Calculated properties

ZnSiO3 (space group No. 12)
functional: MACE-MPA-0 (machine-learned potential)
remark: doubtful: it relaxed to a cell whose proportions differ from the given one's by over 8%
max. Γ phonon freq. (computed cell): 944.8 cm-1

Ta3CN2 (space group Amm2), (010) surface, 9.2 Å film
functional: PBEsol
specific surface energy: 3.51 J/m^2

Sc2Ga2AlN5 (space group No. 166), Sc_Al^{0} defect, 40-atom cell, from the pure elements
functional: PET-MAD-S 1.6 (machine-learned potential)
formation enthalpy: -1.10 eV

Pd2SiGe (010) (space group No. 26), 18.5 Å film
functional: SevenNet-0 (machine-learned potential)
specific surface energy: 1.18 J/m^2

Pd2As (space group No. 157), V_As^{0} defect (site 2 of 2), 27-atom cell
functional: r²SCAN
mean radial shift ⟨Δr⟩ of the defect's first neighbours (negative if inward): -0.075 Å
maximum host-atom displacement: 0.223 Å

C14 Be2Fe (10-10), 7.2 Å film
functional: PET-OMat-S (machine-learned potential)
specific surface energy: 2.92 J/m^2

AlBNP (space group Pmm2), C substituting for N, 25% C
functional: r²SCAN
lattice parameter a: 2.847 Å
lattice parameter b: 3.262 Å
lattice parameter c: 4.873 Å
average bond length at the dopant site (2 nearest neighbors): 1.672 Å
volumetric strain based on volume per atom: 1.465 %

Y2TaNbO8 (space group No. 5)
functional: LDA
remark: doubtful: it includes the strain energy of another functional's geometry
E_f: -3.62 eV atom⁻¹

Bi2Sb2S3Te3, ultrathin sheet
functional: HSE06@PBE
remark: doubtful
electron affinity χ: 4.94 eV

W2NiAl5 (space group No. 123), V_W^{0} defect (next to 12 Al), 32-atom cell, from the pure elements
functional: PBEsol
formation enthalpy: 0.19 eV

Ga2SeS (space group No. 156), ultrathin sheet, 3 layers
functional: PBEsol+D3(BJ)
remark: doubtful
electron affinity χ: 3.80 eV

Sn2GeSiO8 (space group No. 35), V_O^{0} defect (site 2 of 4), 24-atom cell, from the pure elements
functional: revTPSS
remark: doubtful: it includes the strain energy of another functional's geometry
formation enthalpy: 4.04 eV

ScGaAl2N4 (space group Pm), Cd substituting for Ga, 1 in 4
functional: LDA
remark: doubtful: it includes the strain energy of another functional's geometry
substitutional energy: 4.07 eV

Hg2TeSe (space group No. 115), Hg_Se^{0} defect, 32-atom cell, from the pure elements
functional: PBEsol
remark: doubtful: it includes the strain energy of another functional's geometry
formation enthalpy: 1.46 eV

Fe2CoNi (space group No. 51)
functional: MS2
magnetic moment per atom: 1.91 μB/atom

Zr3CN2 (space group No. 71)
functional: PBEsol
calculated energy band gap: 0.00 eV